First-principles data

Task: estimate the r2SCAN meta-GGA result for heavily germanium-doped GaN (P63mc, 6.25% of the nitrogen replaced, 2.7×10²¹ dopant atoms/cm³) (periodic dopants in charge state q = 0, undoped lattice parameters from r2SCAN, w/o SOC) (remark: not checked against measurements; the valence band edge is ill-defined).
Answer: calculated mean energy of the second-lowest minority-spin Ge p level in the gap (above the valence band edge) 1.70 eV, calculated bottom of the second-lowest minority-spin Ge p level in the gap (above the valence band edge) 1.36 eV, calculated top of the second-lowest minority-spin Ge p level in the gap (above the valence band edge) 2.24 eV, filling of the second-lowest minority-spin Ge p level in the gap 33 % and share on Ge of the second-lowest minority-spin Ge p level in the gap 33 %

Q: What does HSE06 on r²SCAN geometries give for an In atom (bonded to 6 O; to 5 O without the defect; 2.60 Å from the defect) at interstitial H (charge -1; as a hydroxyl; nearest metals Zn at 2.3 Å, In at 2.5 Å, In at 2.6 Å, In at 2.6 Å and In at 2.8 Å) in amorphous oxide with a metal composition of In:Ga:Zn = 4:1:1 (remark: such values missed their lab check, which had only other elements; a learned potential made the glass; it may ionize in a larger cell; metals trap two of the electrons, and in HSE06 such forms are almost never as stable as charge +1)?
A: The quadrupole coupling constant C_Q of ¹¹⁵In is -283 MHz.

Task: estimate the r2SCAN meta-GGA result for Si$_{\mathrm{N}}$ in cubic HfN (hafnium nitride) in #225.
Answer: Bader charge on Si -1.81 e, Si magnetic moment 0.0 Bohr magnetons, relaxation volume 13.8 Å^3 and minimum Si-Hf distance 2.39 Å

Task: estimate the r²SCAN+rVV10 result for a single Ru adatom on Mo(110) with Zn in a quarter of its top layer (remark: this method missed its lab check on metal adatoms; the added element's arrangement is assumed).
Answer: atomic adsorption energy with respect to the isolated atom (negative means binding) -5.988 eV

Task: estimate the r2SCAN meta-GGA result for C at the (21-31) twin boundary in hcp Ru (interstitial, 1.07 solute atoms per nm²).
Answer: shortest C–Ru interatomic distance 2.02 Å, Bader charge q$_B$ of the C impurity -0.82 e and GB expansion along the plane normal, referenced to the clean GB 0.04 Å

Q: What does scalar-relativistic PBE0 give for a pair of neutral Li and C atoms in vacuum (zero of energy at infinitely separated atoms, lowest electronic state obtained) (remark: not checked against measurements)?
A: The pair potential V(r) at r = 0.05 Å is 3906.7 eV, the pair potential V(r) at r = 0.07 Å is 2527.8 eV, the pair potential V(r) at r = 0.1 Å is 1549.8 eV, the pair potential V(r) at r = 0.125 Å is 1121.0 eV, the pair potential V(r) at r = 0.15 Å is 848.0 eV and the pair potential V(r) at r = 0.2 Å is 523.7 eV.

Task: estimate the r²SCAN-D4//ωB97X-D3(BJ) result for gaseous WOCl4 (name: tetrachlorooxotungsten) (remark: not checked against measurements).
Answer: vertical ionization energy 10.51 eV, IP_ad 10.21 eV, EA_v 3.14 eV, adiabatic electron affinity (EA_a) 3.36 eV and first VDE of the corresponding monoanion 3.54 eV

Q: What does r²SCAN-D4//ωB97X-D3(BJ) give for the gas-phase dissociation SiMe(NH2)3 → Si(NH2)3 + CH3 (remark: not checked against measurements)?
A: The BDE at 0 K is 3.67 eV.